[r2SCAN+SOC + Boltzmann transport] AuNi2Sn4 (space group R-3m) (remark: the same calculation in r2SCAN missed its lab check): a-axis electron mean free path at 295 K, ρλ/ρ_ph = 13.0 nm, c-axis electron mean free path at 295 K, ρλ/ρ_ph = 12.2 nm, λ_e along a (current-weighted, T = 295 K) = 14.0 nm, current-weighted electron mean free path along the c axis at 295 K = 13.9 nm
[HSE06-D3(BJ)//r2SCAN+rVV10] otherwise hydrogen-terminated Si(110) surface, reaction AsH2C(CH3)3(g) → AsHC(CH3)3* + H* (dissociative adsorption) at two top atoms that face each other across a trough (bare Si and bare Si), 1.25 nm² cell (remark: not checked against measurements): reaction energy relative to the separated reactants = -2.85 eV
[HSE06 hybrid DFT] monoclinic hafnia, pair made of a substitutional lanthanum impurity at the hafnium site and interstitial copper, net spin 1 μB at charge -1 and 0 μB at charge -2 (remark: one charge is never the lowest (negative U); such barriers missed their lab check, and real ones can be far lower): classical electron capture barrier at charge -1 from the configuration coordinate diagram = 0.00 eV, Marcus barrier height for electron trapping at the defect with charge -1 = 0.00 eV
[r2SCAN+rVV10] an antiparallel bilayer of GaSe-type AlSe on PtSe2 sliding from AbC AccA to AbC BaaB stacking, sites lettered from the bottom, anions in capitals, strained to a common lattice (remark: not checked against measurements): lattice parameter a = 3.714 Å, PtSe2 layer biaxial strain = 0.73 %, biaxial strain of the GaSe-type AlSe layer = -0.73 %, Δ(V_vac,top − V_vac,bottom) = -72.3 mV, switchable 2D polarization (half the absolute change in out-of-plane dipole moment per unit area) = 0.320 pC/m, interlayer binding energy (in AbC BaaB stacking) = 16.29 meV/Å²
[optB88-vdW//rev-vdW-DF2] reaction 2 NiCp(NO)(g) + 3 AlI3(g) + 21/2 H2(g) → Ni2Al3(s) + 2 CpH(g) + 2 NH3(g) + 2 H2O(g) + 9 HI(g) (remark: this method missed its lab check, putting depositions too far uphill): reaction energy (electronic) = -0.68 eV, Gibbs free energy of reaction at 200 °C and 1 bar partial pressure of each gas = -0.04 eV, Gibbs free energy of reaction at 300 °C and 1 bar partial pressure of each gas = -0.08 eV, Gibbs free energy of reaction at 400 °C and 1 bar partial pressure of each gas = -0.11 eV
[rev-vdW-DF2] an adlayer of tmeda on Al-terminated NiAl(100), 1.49 nm² cell, tmeda: tetramethylethylenediamine (remark: not checked against measurements; lies above a mixture of thinner and denser layers in rev-vdW-DF2): average binding energy per adsorbate at 2.0 per nm², with negative meaning bound = -1.27 eV
[HSE06 on r2SCAN geometries] amorphous Ga2O3, O atom (bonded to 3 Ga; 3.86 Å from the defect) at interstitial H (charge +1; as a hydroxyl; nearest metals Ga at 2.3 Å, Ga at 2.4 Å, Ga at 2.4 Å, Ga at 2.5 Å and Ga at 2.9 Å) (remark: such values missed their lab check; a learned potential made the glass): C_Q(¹⁷O) = 5.48 MHz
[r2SCAN meta-GGA] AlCTa2 (space group P63/mmc), vacancy-assisted silicon migration, on Al's site, paired with a vacancy of Al (remark: this method missed its lab check): activation energy for diffusion with a frozen-in vacancy concentration = 0.51 eV
[r2SCAN-D4/SMD//B3LYP-D4 with no outer waters] aqueous conversion of [Ce(C2O4)2(OH)(H2O)2]²⁻ (distorted capped trigonal prismatic, doublet, ligand bound by 4 carboxyl O) to [Ce(C2O4)2(OH)]²⁻ (trigonal bipyramidal, doublet, ligand bound by 4 carboxyl O), balanced by liquid water; ligand, in any protonation state: oxalate (remark: not checked against measurements; Ce's f orbital was held fixed, which can move it by several kJ/mol): ΔG⦵ at 25 °C = 0.3 kJ mol⁻¹
[HSE06 on r2SCAN geometries] amorphous In-Ga mixed oxide with a molar In-to-Ga ratio of 1:5, O atom (bonded to 3 Ga; 3.58 Å from the defect) at interstitial H (charge +1; as a hydroxyl; nearest metals Ga at 2.4 Å, Ga at 2.5 Å, Ga at 2.9 Å, In at 3.0 Å and Ga at 3.1 Å) (remark: such values missed their lab check; a learned potential made the glass; includes a lasting rearrangement of the glass): C_Q(¹⁷O) = 4.53 MHz
[DFT-LDA] Zn/O co-substituted wurtzite Al0.67Sc0.33N (2.08% of cation sites Zn, 2.08% of anion sites O), stress-free, one quasi-random Al31Sc16ZnN47O cell, uniform polarization reversal through the layered hexagonal structure (remark: the same calculation in r2SCAN+rVV10 missed its lab check; real films switch at far lower fields): intrinsic E_c from the steepest slope of the path (forward) = 7.7 MV/cm, backward intrinsic coercive field (maximum-slope estimate from the switching path) = 7.3 MV/cm
[HSE06 ΔSCF on r2SCAN+rVV10 geometries] clean GaN(10-10) surface, C atom (bonded to 3 C) of intact adsorbed Pt(MeCp)Me3, coverage 1.01 per nm² (remark: its lab check passed, but had no case like this; partly dissociated, with a bond stretched by over 18%; at best metastable, as a reacted form is lower): C 1s binding energy (referenced to the vacuum level of the adsorbate-free surface, calibrated to one measured line) = 289.51 eV
[r2SCAN meta-GGA] ZrSi2 (space group Cmcm), K migration by the vacancy mechanism, on Si's site, paired with a vacancy of Si, axes c < a < b (remark: not checked against measurements): solute–vacancy binding energy (positive = attractive) = 0.97 eV
[rev-vdW-DF2] an adlayer of atomic Br on Al-terminated D023-ZrAl3(110), 1.47 nm² cell: φ (coverage 5.4 nm⁻²) = 5.06 eV, adsorbate Bader charge, averaged over the adlayer, at 5.4 adsorbates/nm² = -0.78 e, φ (coverage 6.8 nm⁻²) = 5.01 eV, adsorbate Bader charge, averaged over the adlayer, at 6.8 adsorbates/nm² = -0.77 e, φ (coverage 8.2 nm⁻²) = 4.98 eV, adsorbate Bader charge, averaged over the adlayer, at 8.2 adsorbates/nm² = -0.76 e
[RPBE on r2SCAN geometries] Mg_i in amorphous Ru72B28, relaxed from the largest voids, mean over sites (remark: the same calculation in r2SCAN missed its lab check; a learned potential made the glass; other atoms move most in some hops; single hops understate the barrier to diffusion): minimum migration energy for one hop = 1.94 eV
[r2SCAN meta-GGA] B at the Σ3 (112)[1-10] coherent twin boundary in bcc W, 1.36 solute atoms per nm² (remark: this method missed its lab check): strongest-binding-site segregation energy, relative to the most stable site in bulk W (negative if bound) = -1.70 eV
[LAK on r2SCAN geometries] non-crystalline In–Ga–Zn oxide with [In]:[Ga]:[Zn] = 3:2:1, O atom (bonded to 1 In and 2 Ga; 3.73 Å from the defect) at an O vacancy (charge +2; the missing O was bonded to 1 In and 2 Ga; nearest metals In at 2.2 Å, Ga at 2.4 Å, Ga at 3.2 Å, In at 3.7 Å and Ga at 3.8 Å) (remark: such values missed their lab check; a learned potential made the glass): C_Q(¹⁷O) = 5.39 MHz
[RPBE] ruthenium (Ru) (space group P63/mmc), in biaxial tension in (11-20), equal strains in the plane, free along its normal (remark: past the first instability in r2SCAN): in-plane Cauchy stress (σ_1 + σ_2)/2 under 8% biaxial strain = 34.6 GPa, in-plane Cauchy stress (σ_1 + σ_2)/2 under 10% biaxial strain = 38.6 GPa, in-plane Cauchy stress (σ_1 + σ_2)/2 under 12% biaxial strain = 41.1 GPa, in-plane Cauchy stress (σ_1 + σ_2)/2 under 14% biaxial strain = 41.9 GPa, in-plane Cauchy stress (σ_1 + σ_2)/2 under 15% biaxial strain = 41.8 GPa, in-plane Cauchy stress (σ_1 + σ_2)/2 under 16% biaxial strain = 39.0 GPa
[r2SCAN+rVV10] clean TiN(100) surface, surface N atom (bonded to 5 Ti, and to Ti of the adsorbate; level with the adsorbate-free surface's top heavy atom) beside the adsorbed product of the step TiCl3* → TiCl2* + Cl* (earlier: TiCl4 dissociates at its bond to Cl), coverage 0.86 per nm² (remark: the product may have lower forms): shortest N-Ti bond distance = 2.05 Å, d_max(N–Ti) = 2.20 Å, surface–adsorbate N–Ti bond length = 1.88 Å
[PBEsol on HSE06 geometries] anatase titanium dioxide (space group I41/amd), substitutional nickel impurity at the titanium site, charge +2, spin 1, about C2 symmetry, nucleus: Ti with 6 O at 1.87 to 2.37 Å, 2.37 Å from the atom with the most spin, mean of 2 alike (remark: not checked against measurements; a lower, rearranged state exists): ⁴⁷Ti quadrupolar coupling constant = 27.6 MHz
[ωB97X-D3(BJ)] gaseous Pt(CO)3(PMe3)⁻, doublet, in loosely held pieces, anion of: tricarbonyl(trimethylphosphine)platinum: zero point energy (ZPE) = 3.725 eV
[LAK on r2SCAN geometries] non-crystalline In–Ga–Zn oxide with [In]:[Ga]:[Zn] = 4:1:1, O atom (bonded to 2 In and 1 Ga at 1.84 to 2.17 Å) (the higher in coupling of 2 such), defect-free, quenched sample 6 (remark: such values missed their lab check; a learned potential made the glass): C_Q(¹⁷O) = 5.48 MHz
[LAK on r2SCAN geometries] amorphous Ga-Zn mixed oxide with a molar Ga-to-Zn ratio of 1:2, Zn atom (bonded to 4 O at 1.92 to 1.98 Å) (the higher in coupling of 2 such), defect-free, quenched sample 6 (remark: such values missed their lab check; a learned potential made the glass): ⁶⁷Zn C_Q = 18.5 MHz
[r2SCAN meta-GGA] amorphous InGaZnO4, Ga atom (neighbours O at 1.89, 1.91, 1.94 and 1.99 Å; H at 1.67 Å; nearest metal Ga at 2.88 Å; 1.67 Å from the defect) at interstitial H (charge -1; as H on metal; nearest metals Ga at 1.7 Å, Zn at 1.7 Å, Zn at 2.7 Å, Ga at 3.3 Å and Ga at 3.3 Å) (remark: such values missed their lab check; a learned potential made the glass; usually not the lowest form at this charge; includes a lasting rearrangement of the glass): C_Q (e²qQ/h) of ⁷¹Ga = 17.6 MHz, quadrupolar asymmetry = 0.38
[r2SCAN+rVV10] Ge(111):H, one H on each top Ge atom, after substituting Br for 4.8 H per nm², 1.25 nm² cell (remark: this method missed its lab check on level shifts): energy of the highest occupied electronic state in the slab's upper half, with the vacuum level at zero = -5.61 eV, lowest unoccupied eigenvalue of the upper half of the slab, aligned to the vacuum level = -4.84 eV
[RPBE//rev-vdW-DF2] SiH2Cl2* → SiHCl2* + H* on NiSi(111) (Ni/Si-terminated) with 1.9 nm⁻² of preadsorbed N,N'-dimethylacetamidinate, 1.54 nm² cell, Me-amd: N,N'-dimethylacetamidinate (remark: the layer rearranges into a higher form than its reference, and a lower one may exist; the barrier may be too high, as the path starts above the reactants' lowest state; the search may have missed a lower arrangement of the layer; the saddle is mainly another motion than the bond's breaking): activation barrier for the back reaction starting from separately adsorbed products = 1.46 eV
[r2SCAN+rVV10] Li-Ti co-doped h-BN-like GaN (2.08% Li, 4.17% Ti of cation sites), constrained to be planar, stress-free, one quasi-random Ga45Ti2LiN48 cell: V per cation = 22.18 Å³, axial ratio c/a = 1.415
[RPBE//r2SCAN+rVV10] ScF3(100) at its fivefold site, reaction Sc* + 3 F* + 2 CF3COOH(g) → Sc vacancy + ScF(CF3COO)2(g) + 2 HF(g) at a top Sc atom (originally bonded to 5 F), 1.62 nm² cell (remark: r2SCAN+rVV10 missed its lab check on which materials etch; includes a rearrangement of the surface; the vacancy's form may be peculiar to r2SCAN+rVV10): overall energy of reaction per atom etched = 4.53 eV
[HISS] near-interface O vacancy in a-SiO2/β-Ga2O3(-201), 0.9 Å into the β-Ga2O3 from interface 2, at a site bonded to 3 Ga (remark: one site in one model; a metastable level in HSE06; the same calculation in HSE06 missed its lab check): ε(+1/0) above the β-Ga2O3 valence band maximum = 2.60 eV
[r2SCAN on r2SCAN+rVV10 geometries] amorphous SiO2 with one OH group to six Si (modelled as Si36O75H6), reaction Si-OH + H2S → Si-SH + H2O of one molecule with one Si-OH bond, at one 1.61 Å bond picked as typical, with the attacked Si bonded to 4 O, and the leaving O to 1 H and 1 Si at an angle of 120° to the bond (remark: the same calculation in r2SCAN+rVV10 missed its lab check on reaction energies; the glass is a bond-switching model): E_products − E_reactants (free molecule and empty glass as reactants, byproduct removed to the gas phase) = 0.81 eV
[HSE06 ΔSCF on r2SCAN+rVV10 geometries] (101) facet of SiO2 in the α-cristobalite phase capped with 4.9 F per nm², C atom (bonded to 3 H and Al; one of 2 alike) of intact adsorbed AlMe2(OiPr), coverage 0.61 per nm² (remark: not checked against measurements): chemical shift of the carbon 1s binding energy relative to carbon bound to 3 H and Al in dimethylaluminium isopropoxide vapour = 0.01 eV
[HISS] interstitial H near the interface of nitrided SiO2 on the polar faces of 4H-SiC, 4.7 Å into the 4H-SiC from interface 2, the C face, (000-1), of 4H-SiC against nitrided SiO2, bonded to 1 C at charge +1, bonded to 4 Si at charge -1, Fermi level at the VBM of 4H-SiC, against H2 molecules (remark: one site in one model; its depth differs with its charge; not checked against measurements): ΔH_f (q = -1) = 4.71 eV